[BEEF-vdW] Ta3Mo(101) slab [#129], 9.4 Å film: computed electronic band gap = 0.00 eV
[DFT-r2SCAN] TiMo3 [P21/m], (010) surface, 4.4 Å film: average DOS within approximately ±0.2 eV of the Fermi level = 1.415 states/eV per atom
[HSE06+D3] ordered Zr0.5Ti0.5S2 [#10], 2D slab, 1 layer: cleavage energy = 0.26 J/m2
[vdW-DF3-opt1] Hf2ZnC [#63]: average DOS within approximately ±0.2 eV of the Fermi level = 0.411 states/eV per atom
[DFT-PBEsol] Sr2CuF8 [#12]: average distance from Sr to its 6 nearest neighbors = 2.469 Å
[DFT (LDA)] AlB2-type VB2 [P6/mmm]: average DOS within approximately ±0.4 eV of the Fermi level = 0.401 states/eV per atom
[DFT-PBEsol] HfNi2Si2 [#139], Al replacing Ni, 1 in 10: average DOS within approximately ±0.4 eV of the Fermi level = 0.438 states/eV per atom
[DFT-PBEsol] beta-LiPb [#221], Ni replacing Li, 12.5% Ni: lattice constant a = 3.489 Å, mean dopant-site bond length (CN = 8) = 2.882 Å, relative change in volume per atom = -2.063 %
[DFT-r2SCAN] TaMoN [#129], Pb replacing Ta, 1 in 8: lattice constant a = 3.122 Å, lattice parameter c = 7.821 Å, mean dopant-site bond length (CN = 5) = 2.477 Å, relative change in volume per atom = 2.990 %
[PET-MAD-S 1.6 (machine-learned potential)] Mg4In3 [#176]: ΔH_f = -0.10 eV atom⁻¹
[DFT-r2SCAN] LaPd2SbP(100) slab [#129], 8.9 Å film: ⟨d_NN⟩ = 2.637 Å, film thickness measured between the outermost atomic centers = 7.383 Å, shortest interatomic distance d_min = 2.354 Å
[r²SCAN-L] Au4SnSiSb2 [#74]: average DOS within approximately ±0.4 eV of the Fermi level = 0.413 states/eV per atom
[optB88-vdW] La2RuPd(110) slab [#225], 7.5 Å film: computed electronic band gap = 0.00 eV
[PET-OMAD-S (machine-learned potential)] V2Mo3 [R-3m]: elastic stiffness c44 = 92.47 GPa, ν_H = 0.355, isotropic aggregate V_P = 5.966 km/s, polycrystalline shear wave velocity = 2.825 km/s, Debye temperature derived from elastic moduli = 389.7 K
[BEEF-vdW] CuGe [#194], neutral Cu vacancy, 32-atom cell, Ge-rich (remark: doubtful: it includes the strain energy of another functional's geometry): energy of formation = 0.46 eV
[DFT-PBEsol] Hf2IrSi2 [P4/mbm], (100) surface, 12.4 Å film: average DOS within approximately ±0.2 eV of the Fermi level = 0.353 states/eV per atom